Cl5Cs2IrO (Cmcm) by r2SCAN+rVV10 -> mean phonon frequency (Cs) 59 cm-1, mean phonon frequency (Ir) 147 cm-1, mean phonon frequency (O) 395 cm-1, mean phonon frequency (Cl) 182 cm-1
WMoSeS3 (P3m1), electrons by HSE06 with spin–orbit coupling -> Seebeck coefficient at 300 K (doping 1e+18 per cm³) -461 μV/K, Seebeck coefficient at 300 K (doping 1e+19 per cm³) -264 μV/K, Seebeck coefficient at 300 K (doping 1e+20 per cm³) -82 μV/K, Seebeck coefficient at 300 K (doping 1e+21 per cm³) -58 μV/K
SmCuSn (P63mc), electrons by r2SCAN with spin–orbit coupling (remark: The undoped crystal's own electrons and holes change the coefficient by 10 μV/K or more up to 10²¹ per cm³ at 300 K, up to 10²¹ at 600 K and up to 10²¹ at 900 K, and the second set's often at heavier doping and lower temperature too. Those values hang on the overlap, and on giving electrons and holes the same relaxation time. r2SCAN can close a real gap. In the DFT code and without spin-orbit coupling, HSE06 gives these bands no gap) -> highest power factor over relaxation time (300 K) 3.4 ×10¹⁰ W/(m K² s), highest power factor over relaxation time (600 K) 11 ×10¹⁰ W/(m K² s), highest power factor over relaxation time (900 K) 18 ×10¹⁰ W/(m K² s)
LiCaNiF6 (P-31c) by r2SCAN+U -> highest phonon frequency 588 cm-1, highest longitudinal phonon frequency at gamma 585 cm-1, mean phonon frequency 288 cm-1, Debye temperature of the mean phonon frequency 552 K, widest phonon gap 9 cm-1, zero point energy 53.5 meV/atom
CaGe2 (P-3m1) by HSE06 with spin–orbit coupling -> undoped Seebeck coefficient (a, 300 K) -32 μV/K, undoped Seebeck coefficient (a, 600 K) -58 μV/K, undoped Seebeck coefficient (a, 900 K) -77 μV/K
SrPt4Ge12 (Im-3) by DFT-r2SCAN -> superconducting temperature at other mu star (0.10) 9.7 K, superconducting temperature at other mu star (0.16) 6.5 K
α-Sb2Te3 by r2SCAN+rVV10 -> mean linear thermal expansion at 300 K 15.2 ppm/K, mean linear thermal expansion from 300 to 1000 K 15.3 ppm/K, fully quasi harmonic thermal expansion at 300 K 17.7 ppm/K, electrons part of thermal expansion -0.1 ppm/K, mean Gruneisen parameter at 300 K 1.04, thermal pressure at 300 K 1.3 MPa/K [observed: Grüneisen parameter 2.3 (270 K)]
Mg3B7O13F (R3c) by DFT-r2SCAN -> static permittivity 6
AgCrF6 (P-1) by DFT-HSE06 -> electronic permittivity 3.14, refractive index 1.77, birefringence 0.221, reflectance below the gap 0.077, electronic polarisability 10.2 Å³ per formula unit
ClGa4La3 (I4/mcm) by r2SCAN with spin–orbit coupling (remark: The undoped crystal's own electrons and holes change the coefficient by 10 μV/K or more up to 10²¹ per cm³ at 300 K, up to 10²¹ at 600 K and up to 10²¹ at 900 K, and the second set's often at heavier doping and lower temperature too. Those values, of which some even have their sign reversed, hang on the overlap, and on giving electrons and holes the same relaxation time. r2SCAN can close a real gap. HSE06 gives these bands no gap) -> undoped conductivity over relaxation time (300 K) 140 ×10¹⁸ per Ω m s, undoped conductivity over relaxation time (600 K) 130 ×10¹⁸ per Ω m s, undoped conductivity over relaxation time (900 K) 130 ×10¹⁸ per Ω m s
Mo2O6W (P42/mnm) by r2SCAN+U -> highest phonon frequency 820 cm-1, mean phonon frequency 377 cm-1, Debye temperature of the mean phonon frequency 724 K, widest phonon gap 64 cm-1, zero point energy 70.2 meV/atom, isochoric specific heat at 298 K 0.356 J/(g K)
2H-CuScO2 (P63/mmc), at 300 K by DFT-r2SCAN -> lattice thermal conductivity 25 W/(m K), isotopically pure lattice thermal conductivity 25 W/(m K), lattice thermal conductivity in 100 nm grains 13 W/(m K), lattice thermal diffusivity 9.7 mm²/s, isochoric heat capacity 2.56 MJ/(m³ K), heat capacity weighted anharmonic linewidth percent of frequency 1.4
CaO6SnTi2 (Amm2) by DFT-r2SCAN -> rms displacement along one axis at 298 K (Ca) 0.087 Å, rms displacement along one axis at 298 K (Ti) 0.071 Å, rms displacement along one axis at 298 K (Sn) 0.084 Å, rms displacement along one axis at 298 K (O) 0.091 Å
1T-HfSe2 by r2SCAN+rVV10 -> highest mode slope 2.4 cm-1/GPa, highest mode Gruneisen parameter 0.31, least Gruneisen parameter of modes from 50 cm-1 0.31, bulk modulus 29 GPa
BaC4Mg3O12 (R32) by DFT-r2SCAN -> refractive indices for light polarised (across c) 1.688, refractive indices for light polarised (along c) 1.532
Ca3Si2Sr (Pmc21), p-type conduction by r2SCAN with spin–orbit coupling (remark: The undoped crystal's own electrons and holes change the coefficient by 10 μV/K or more up to 10¹⁸ per cm³ at 600 K and up to 10¹⁹ at 900 K, and the second set's often at heavier doping and lower temperature too. Those values, of which some even have their sign reversed, hang on the gap, and on giving electrons and holes the same relaxation time. r2SCAN usually makes a gap too narrow. HSE06 gives these bands a gap of 0.81 eV) -> Seebeck coefficient at 900 K (doping 1e+18 per cm³) -167 μV/K, Seebeck coefficient at 900 K (doping 1e+19 per cm³) 362 μV/K, Seebeck coefficient at 900 K (doping 1e+20 per cm³) 308 μV/K, Seebeck coefficient at 900 K (doping 1e+21 per cm³) 140 μV/K
zinkosite (O4SZn) by DFT-r2SCAN -> mean electronic permittivity 2.86
ZrPdGe (Pnma) by r2SCAN with spin–orbit coupling (remark: The undoped crystal's own electrons and holes change the coefficient by 10 μV/K or more up to 10²⁰ per cm³ at 300 K, up to 10²¹ at 600 K and up to 10²¹ at 900 K, and the second set's often at heavier doping and lower temperature too. Those values, of which some even have their sign reversed, hang on the overlap, and on giving electrons and holes the same relaxation time. HSE06 gives these bands no gap) -> undoped Seebeck coefficient (300 K) -24 μV/K, undoped Seebeck coefficient (600 K) -21 μV/K, undoped Seebeck coefficient (900 K) -23 μV/K
Ba3Nb2O9Zr (P-3m1) by DFT-r2SCAN -> mean phonon frequency 295 cm-1, Debye temperature of the mean phonon frequency 566 K, widest phonon gap 61 cm-1, zero point energy 54.9 meV/atom, isochoric specific heat at 298 K 0.371 J/(g K)
InIr2Nb2Sb (I-42d), p-type conduction by r2SCAN with spin–orbit coupling (remark: The undoped crystal's own electrons and holes change the coefficient by 10 μV/K or more up to 10¹⁸ per cm³ at 600 K and up to 10¹⁹ at 900 K, and the second set's often at heavier doping and lower temperature too. Those values, of which some even have their sign reversed, hang on the gap, and on giving electrons and holes the same relaxation time. HSE06 gives these bands a gap of 1.00 eV) -> Seebeck coefficient at 600 K (doping 1e+18 per cm³) 505 μV/K, Seebeck coefficient at 600 K (doping 1e+19 per cm³) 362 μV/K, Seebeck coefficient at 600 K (doping 1e+20 per cm³) 187 μV/K, Seebeck coefficient at 600 K (doping 1e+21 per cm³) 98 μV/K
2-MnP4 (P-1) by r2SCAN with spin–orbit coupling (remark: The undoped crystal's own electrons and holes change the coefficient by 10 μV/K or more up to 10¹⁸ per cm³ at 600 K and up to 10²⁰ at 900 K, and the second set's often at heavier doping and lower temperature too. Those values, of which some even have their sign reversed, hang on the gap, and on giving electrons and holes the same relaxation time. r2SCAN usually makes a gap too narrow. HSE06 gives these bands a gap of 1.52 eV) -> undoped Seebeck coefficient (best conducting, 300 K) -149 μV/K, undoped Seebeck coefficient (best conducting, 600 K) -173 μV/K, undoped Seebeck coefficient (best conducting, 900 K) -160 μV/K, undoped Seebeck coefficient (second, 300 K) -412 μV/K, undoped Seebeck coefficient (second, 600 K) -269 μV/K, undoped Seebeck coefficient (second, 900 K) -145 μV/K
As2Eu3S8 (R-3c) by r2SCAN+rVV10 -> rms displacement along one axis at 298 K (Eu) 0.135 Å, rms displacement along one axis at 298 K (As) 0.125 Å, rms displacement along one axis at 298 K (S) 0.142 Å
CuIn3P2Te2 (P-4m2), T/K = 600 by r2SCAN+rVV10 -> lattice thermal conductivity 4.6 W/(m K), isotopically pure lattice thermal conductivity 4.6 W/(m K), lattice thermal conductivity in 100 nm grains 2.6 W/(m K), lattice thermal diffusivity 3.1 mm²/s, isochoric heat capacity 1.48 MJ/(m³ K), heat capacity weighted anharmonic linewidth percent of frequency 2.3
As4GeSiZn2 (I-4) by r2SCAN with spin–orbit coupling (remark: The undoped crystal's own electrons and holes change the coefficient by 10 μV/K or more up to 10¹⁸ per cm³ at 900 K, and the second set's often at heavier doping and lower temperature too. Those values hang on the gap, and on giving electrons and holes the same relaxation time. r2SCAN usually makes a gap too narrow. HSE06 gives these bands a gap of 1.34 eV) -> undoped Seebeck coefficient (a, 600 K) -294 μV/K, undoped Seebeck coefficient (a, 900 K) -183 μV/K, undoped Seebeck coefficient (c, 600 K) -267 μV/K, undoped Seebeck coefficient (c, 900 K) -146 μV/K